DFT results

formula; symmetry; system; theory; remark; formation energy E_f [eV]
orthorhombic MnCuSrSe3; Cmcm; neutral Se interstitial, vs. pure elements, 36 atoms/cell; PET-OMat-S (machine-learned potential); -; 1.1
KHO; P21/c; neutral O vacancy, 24-atom cell, from the pure elements; MACE-MPA-0+D3(BJ) (machine-learned potential); -; 4.3
trigonal NbTa2HfN4; P3m1; neutral Ta vacancy (site 2 of 2), vs. pure elements, 32 atoms/cell; DFT-PBEsol; -; 2.3
hexagonal ordered HfAs0.5P0.5; P63/mmc; neutral As vacancy, vs. pure elements, 32 atoms/cell; DFT-r2SCAN; -; 4.1
YFeGe2; R-3m; neutral Y vacancy, 32-atom cell, from the pure elements; r2SCAN+rVV10; not the ground state; 3.5
tetragonal CuNi2Zr; I4/mmm; neutral Zr vacancy, vs. pure elements, 32 atoms/cell; MACE-MPA-0 (machine-learned potential); -; 3.2
monoclinic AlGaMg3N4; Cc; neutral Mg vacancy (site 1 of 3), vs. pure elements, 36 atoms/cell; DFT-r2SCAN; doubtful: the cell isn't fully relaxed; 4.1
monoclinic Ni6Fe5Cr; C2/m; neutral Cr-on-Fe antisite defect (next to 1 Cr, 3 Fe and 8 Ni), vs. pure elements, 24 atoms/cell; DFT-r2SCAN; doubtful; 0.1
cubic Ni4PtZr; F-43m; neutral N interstitial defect, vs. pure elements, 24 atoms/cell; DFT (LDA); doubtful: it includes the strain energy of another functional's geometry; 0.5
tetragonal CdBeGe2As4; I-4; neutral Li interstitial defect, vs. pure elements, 32 atoms/cell; PET-OMat-S (machine-learned potential); -; -0.4
tetragonal AuPd9Ta2; P4/mmm; neutral Au-on-Ta antisite defect, vs. pure elements, 24 atoms/cell; DFT-PBEsol; doubtful; 2.1
monoclinic Ga7InP7As; Cm; neutral As-on-P antisite defect (site 3 of 4), vs. pure elements, 32 atoms/cell; DFT-r2SCAN; -; 0.2
monoclinic In6AuPd5; P2/m; neutral Pd vacancy (site 2 of 3), vs. pure elements, 24 atoms/cell; DFT-PBEsol; -; 0.9
tetragonal AlPt5Hf; P4/mmm; neutral Hf-on-Al antisite defect, vs. pure elements, 28 atoms/cell; DFT-HSE06; doubtful: it includes the strain energy of another functional's geometry; 1.2
hexagonal GaPdO2; P63/mmc; neutral H interstitial defect, vs. pure elements, 32 atoms/cell; MS-PBEl; doubtful: it includes the strain energy of another functional's geometry; -0.1
orthorhombic ZnAg14Au; Amm2; neutral H interstitial defect, vs. pure elements, 32 atoms/cell; PET-OMAD-S (machine-learned potential); -; 0.6